With r2SCAN meta-GGA, we obtain for Ge4HfSn2SiO16 [P1] (remark: doubtful) a directionally averaged hole effective mass (harmonic mean) of 4.645 m_0.
With DFT-LDA, we obtain for the (001) surface of AuZr2 [I4/mmm] (22.8 Å film) an E_vac − E_F of 4.2 eV.
With HSE06 hybrid DFT, we obtain for HfZr3O8 [P1] (remark: doubtful: it includes the strain energy of another functional's geometry) a mixing energy relative to HfO2 and ZrO2 in the P21/c structure of 0.683 meV/atom.
Calculations on bromine on the sulfur site (next to 3 Sc) in a sheet of Sc2Ge2S5 (1/20 substitution) with DFT (PBEsol) (remark: doubtful) yield an E_vac − E_F of 4.7 eV.
Calculations on a (11-20)-oriented surface of GeSi2 [P-3m1] (H-capped slab of thickness 5.8 Å) with HSE06@PBE yield a calculated E_gap of 2.1 eV.
With DFT (PBE), we obtain for the (10-10) surface of CuSe [P63/mmc] (13.4 Å film) a surface energy γ of 0.4 J m⁻².
Calculations on Zn2SnSiO6 [R3] with DFT (PBEsol) yield an electron effective mass of 0.25 m_0.
With DFT (PBE), we obtain for Pb substituting for Ga in GaAl3N4 [P-42m] (under -3% of biaxial strain in the (001) plane, 1 in 4) (remark: doubtful: it includes the strain energy of another functional's geometry) an energy of substitution of 5.0 eV.
With SCAN, we obtain for NbTaLiAgO6 [R3] a calculated E_gap of 2.6 eV.
Calculations on ordered InSe0.5S0.5 [P63mc] with HSE06 hybrid DFT yield a calculated max. energy gap near E_F of 1.485 eV and a calculated highest occupied to lowest unoccupied eigenvalue gap of 1.485 eV.
With DFT (PBEsol), we obtain for the (001) surface of Ag2Se [P212121] (7.7 Å film) (remark: doubtful: it includes the strain energy of another functional's geometry) a surface energy γ of 0.4 J m⁻².
Calculations on a (110)-oriented surface of CuNi2Ir [Pmmm] (thickness t = 6.3 Å) with DFT (PBEsol) yield a mean distance to the closest neighbouring atom of 2.492 angstrom, a slab thickness between the outermost nuclei of 4.293 angstrom and a shortest nearest-neighbor distance of 2.455 angstrom.
With DFT (PBEsol), we obtain for boron on the zinc site (site 3 of 3) in Zn3CoO4 [Pm] (1/12 substitution) an energy of substitution of -0.8 eV.
Calculations on Zr3Cd [Pm-3m] with DFT (PBEsol) yield a cell length a of 4.384 angstrom, a crystal density of 7.608 g cm⁻³, a mean distance to the closest neighbouring atom of 3.100 angstrom and a shortest nearest-neighbor distance of 3.100 angstrom.
Calculations on chlorine on the oxygen site (next to 1 Sn and 1 Zr) in SnZrBa2O6 [P4/mmm] (1/24 substitution) with SevenNet-0 (machine-learned potential) yield an energy of substitution of 2.6 eV.
With DFT (PBE), we obtain for a (010)-oriented surface of Ga2BaAs2 [P21/c] (thickness t = 15.2 Å) a calculated E_gap of 0.5 eV.